Simulation summary

At the PBE level, Sc3In2N5 (I4/mmm) shows a K_0 of 181 GPa.

At the PBE+D3(BJ) level, InS (P6_3/mmc) shows a K_0 of 30 GPa.

At the AM05 level, B2 WMo (Pm-3m) (initially P4/mmm) shows a K_0 of 307 GPa.

According to MACE-MPA-0 (machine-learned potential), FeCoCu (P3m1) has a K_0 of 148 GPa.

At the SevenNet-0 (machine-learned potential) level, Ba3Cd3SiGe2 (R32) shows a K_0 of 41 GPa.

According to PET-OMAD-S (machine-learned potential), HfSiC2 (P3m1) has a K_0 of 169 GPa.

According to PBEsol, TiN has a K_0 of 304 GPa. In the lab, it shows a bulk modulus of 292 GPa.

At the CHGNet 0.3.0 (machine-learned potential) level, AuPt (P4/mmm) shows a K_0 of 207 GPa.

At the MACE-MPA-0 (machine-learned potential) level, InGa2Sb3 (C222_1) shows a K_0 of 46 GPa.

At the PET-OMAD-S+D3(BJ) (machine-learned potential) level, ZrPtS4 (P-1) shows a K_0 of 46 GPa.

According to PBEsol, BaSrHfSnO6 (P4/nmm) has a K_0 of 163 GPa.

At the PET-OMAD-S (machine-learned potential) level, Be5S4Se (I-4m2) shows a K_0 of 89 GPa.